We ran DFT-PBEsol on AlIr<sub>3</sub>Sc<sub>2</sub> in No. 65 and found that its mass density is 12.61 g cm⁻³, its energy relative to the most stable decomposition products is 25 meV/atom and its total density of states (TDOS) at E<sub>F</sub> is 0.10 per eV per atom.

When a (001) slab of CaC2-type barium dioxide is calculated with the study of adsorption in HSE06+D4 (starting from r2SCAN's structures), the F* adsorption energy ΔE<sub>ads</sub> (hybrid DFT, HSE06+D4) is 0.689 eV.

When Ni in an interstitial position in α-YPS in No. 2 is calculated with the study of a defect (r2SCAN, against HSE06's band edges), the defect formation energy (DFE) with E<sub>F</sub> at the center of the band gap, under defect-favoring growth conditions is 1.67 eV and the energy to form the interstitial from its elemental reservoir at a mid-gap Fermi level is 1.67 eV.

When Zn<sub>7</sub>MgSr<sub>16</sub>P<sub>16</sub> in No. 1 is calculated with HSEsol, the formation energy from the elements is -1.1 eV atom⁻¹.

When Ga<sub>7</sub>YLa<sub>24</sub>O<sub>48</sub> in No. 8 is calculated with r2SCANh, the atomic volume is 16 A^3/atom.

We ran DFT-r2SCAN on the (010) surface of SnGeO4 in Cmmm and found that its molecular H<sub>2</sub> adsorption energy (DFT, r2SCAN) is -0.17 eV.

When Tl<sub>2</sub>O (dithallium oxide) in No. 166 is calculated with DFT-HSE06, the calculated band gap is 1.1 eV.

We ran DFT-r2SCAN on the (001) surface of Na4WO5 in P-1 (on: cation) and found that its adsorption energy E<sub>ads</sub> of NH<sub>3</sub> on a surface metal or metalloid cation is -0.84 eV.

We ran DFT-r2SCAN on Fe<sub>2</sub>USi<sub>2</sub> in No. 139 (no spin) and found that its modulus of rigidity (G) is 113 GPa and its Young's modulus is 284 GPa.

We ran G0W0@r2SCAN on K<sub>4</sub>(CO<sub>3</sub>)<sub>2</sub>·3H<sub>2</sub>O in No. 15 and found that its calculated direct QP gap (G₀W₀+SOC) is 7.88 eV and its calculated direct QP gap minus fundamental QP gap (G_0W_0, SOC included) is 0.08 eV.

We ran DFT-r2SCAN on a (20-21) slab of Al<sub>3</sub>NiTi<sub>2</sub> in No. 194 and found that its specific surface energy is 1.8 J/m2.

When a (112) slab of Zr<sub>3</sub>SiO<sub>8</sub> in No. 121 (against: GaAs) is calculated with DFT-r2SCAN (remark: from the mean of two faces 1.0 eV apart), the depth of the valence band maximum below the vacuum level in semilocal DFT is 7.88 eV and the E<sub>vac</sub> − E<sub>CBM</sub> (semilocal DFT) is 3.34 eV.

We ran DFT-r2SCAN on Sn<sub>5</sub>Te<sub>6</sub> in No. 12 and found that its mass density is 6.22 g cm⁻³, its energy relative to the most stable decomposition products is 11 meV/atom, its cohesive energy of the solid is 2.95 eV atom⁻¹ and its total density of states (TDOS) at E<sub>F</sub> is 0.45 per eV per atom.

We ran DFT-r2SCAN on FeAlSi in I4mm and found that its mass density is 5.08 g cm⁻³, its energy relative to the most stable decomposition products is 38 meV/atom, its cohesive energy of the solid is 4.55 eV atom⁻¹ and its total density of states (TDOS) at E<sub>F</sub> is 0.18 per eV per atom.

We ran DFT-r2SCAN on Zr<sub>4</sub>PbS<sub>8</sub> in No. 166 and found that its incompressibility is 43 GPa.

We ran r2SCAN+D4 on HoB in No. 63 (remark: 4f moments left out) and found that its net spin moment is 0.0 μ_B/atom.

When ZnCa<sub>2</sub>Ge<sub>2</sub>O<sub>7</sub> in No. 113 is calculated with DD-r2SCANH with spin-orbit coupling, the calculated band gap is 6.6 eV.

When Tl24MgHg7Br40 in I-4m2 is calculated with HSEsol, the calculated band gap in the presence of spin-orbit coupling is 2.52 eV, the mass density is 6.94 g cm⁻³ and the energy relative to the most stable decomposition products is 21 meV/atom.

We ran DFT-r2SCAN on a (10-11) slab of CuBaSb in No. 194 and found that its specific surface energy is 0.7 J/m2.

When CaEuN2 in C2/m is calculated with r2SCAN+rVV10, the incompressibility is 71 GPa.

We ran DFT-r2SCAN on a (150) slab of Cu<sub>5</sub>PdLa<sub>2</sub> in No. 63 and found that its work function is 3.3 eV.

We ran r2SCAN+rVV10 on a neutral vacancy on the Se sublattice in AlBiSe<sub>3</sub> in No. 40 and found that its total magnetic moment difference (cell with one vacancy minus perfect cell) is 0.00 μB.

We ran DFT-r2SCAN on Bi<sub>3</sub>La<sub>5</sub> in No. 193 and found that its particle elongation (Gibbs–Wulff construction) is 1, its flatness of the equilibrium crystal shape is 1.08, its fractional area of the dominant set of symmetry-equivalent faces on the Wulff polyhedron is 40 %, its area-weighted mean surface energy from the Wulff construction is 0.745 J/m2, its formation energy at a particle size of 5 nm is -0.797 eV atom⁻¹ and its particle sphericity from the Wulff construction is 0.95.

When PbSnTe2 in R-3m is calculated with r2SCAN+rVV10, the particle elongation (Gibbs–Wulff construction) is 1, the flatness of the equilibrium crystal shape is 1, the fractional area of the dominant set of symmetry-equivalent faces on the Wulff polyhedron is 25 %, the area-weighted mean surface energy from the Wulff construction is 0.373 J/m2, the formation energy at a particle size of 5 nm is -0.284 eV atom⁻¹ and the particle sphericity from the Wulff construction is 0.95.

We ran G0W0@r2SCAN (with r2SCAN's spin-orbit coupling added) on Y4Bi8Ta3NbO28 in P2/m and found that its calculated direct QP gap (G₀W₀+SOC) is 2.58 eV and its calculated direct QP gap minus fundamental QP gap (G_0W_0, SOC included) is 0.00 eV.

We ran DFT-r2SCAN on Al<sub>4</sub>Pt<sub>2</sub>Mn in No. 123 and found that its modulus of rigidity (G) is 71 GPa and its Young's modulus is 184 GPa.

We ran DFT-r2SCAN on a neutral vacancy on the N sublattice in Al<sub>5</sub>C<sub>3</sub>N in No. 194 and found that its total magnetic moment difference (cell with one vacancy minus perfect cell) is 0.00 μB.

We ran DFT-r2SCAN on HfB<sub>12</sub> (hafnium dodecaboride) in No. 225 and found that its mass density is 5.11 g cm⁻³, its energy relative to the most stable decomposition products is 52 meV/atom, its cohesive energy of the solid is 6.40 eV atom⁻¹ and its total density of states (TDOS) at E<sub>F</sub> is 0.10 per eV per atom.

We ran DFT-r2SCAN on a (100) slab of W<sub>2</sub>Ba<sub>2</sub>N<sub>5</sub> in No. 14 and found that its work function is 1.5 eV.

We ran r2SCAN+rVV10 on a (001) slab of Al<sub>4</sub>Sr in No. 139 and found that its specific surface energy is 1.2 J/m2.

We ran HSE06 (on a learned potential's structures, which DFT didn't relax again where its forces were small, with any size correction from that potential's own relaxations, and in HSE06's lattice) on V<sub>2</sub>BiYO<sub>8</sub> in No. 119 and found that its HSE06 diffusion barrier for interstitial copper along the most favourable path is 0.064 eV.

We ran r2SCAN+rVV10 on CBrF3 in P21/c and found that its modulus of rigidity (G) is 5 GPa and its Young's modulus is 12 GPa.